According to DFT-HSE06, Mn substituting for Ga in hexagonal YGaO3 [P63cm] (1 in 6) has a substitution energy of -0.09 eV.
According to DFT-r2SCAN, the (110) surface of MnCo3B2 [Fmm2] (5.4 Å film) has a surface energy of 2.65 J/m².
According to DFT-PBEsol, the (112̄0) rhombohedral GaCuNiLa surface [R3m] (8.4 Å thick layer) has a surface energy of 1.34 J/m².
According to HSE03, CaPd4Ga6 [P-6m2] has a density of states within about 0.4 eV of the Fermi level of 0.311 states/eV per atom.